Computed values

gas-phase dissociative ionization e⁻ + Pt(CO)2(NCMe) → Pt(CO)(NCMe)⁺ + CO + 2 e⁻, NCMe: acetonitrile
functional: PBE0-D3(BJ)//ωB97X-D3(BJ)
remark: not checked against measurements
thermochemical reaction threshold ΔE(0 K): 8.65 eV

gas-phase ion-pair formation e⁻ + NbF5(SMe2) → NbF5⁻ + Me2S⁺ + e⁻
functional: r2SCAN-D4//ωB97X-D3(BJ)
remark: not checked against measurements
thermochemical reaction threshold ΔE(0 K): 7.75 eV

the gas-phase dissociative electron attachment e⁻ + NbF4(NHtBu) → NbF4⁻ + NHtBu
functional: PBE0-D3(BJ)//ωB97X-D3(BJ)
remark: not checked against measurements
thermochemical reaction threshold ΔE(0 K): 1.86 eV

gas-phase dissociative ionization e⁻ + MoCl(NCMe)2 → MoCl(NCMe)⁺ + MeCN + 2 e⁻, NCMe: acetonitrile
functional: r2SCAN-D4//ωB97X-D3(BJ)
remark: not checked against measurements
thermochemical reaction threshold ΔE(0 K): 9.01 eV